Computed values

r²SCAN on HSE06 geometries run on monoclinic hafnia (space group P21/c, monoclinic), Sr(Hf)-W(Hf) pair, charge +1, spin 1/2, about C1 symmetry, nucleus: W with 7 O at 1.80 to 2.24 Å, part of the defect, 3.87 Å from the atom with the most spin (remark: transition-metal guests' couplings missed their lab check; this charge is never the stable one; the isotropic part lacks core polarization; in a test radical the isotropic part was over 25% off the all-electron value) finished: anisotropic ¹⁸³W hyperfine coupling constant b (A∥ = a + 2b) = 0.04 MHz
DD-PBE0 on HSE06 geometries run on ordered Hf0.5Zr0.5O2 (space group Pc, monoclinic), Ga(Hf)-W(Hf) pair, polar orthorhombic phase, Hf and Zr in alternate (001) planes, charge -1, spin 1, about C1 symmetry, nucleus: W with 7 O at 1.99 to 2.30 Å, part of the defect and with the most spin (remark: transition-metal guests' couplings missed their lab check; the orbital term is left out, and may be large; the isotropic part lacks core polarization) finished: anisotropic ¹⁸³W hyperfine coupling constant b (A∥ = a + 2b) = 9.75 MHz
PBEsol on HSE06 geometries run on zinc-blende GaAs (space group F-43m), interstitial W, charge +2, spin 1, about C3v symmetry, nucleus: W with 4 Ga at 2.56 to 2.69 Å and 6 As at 2.78 to 2.85 Å, part of the defect and with the most spin (remark: transition-metal guests' couplings missed their lab check; the orbital term is left out, and may be large; the isotropic part lacks core polarization) finished: anisotropic ¹⁸³W hyperfine coupling constant b (A∥ = a + 2b) = -9.30 MHz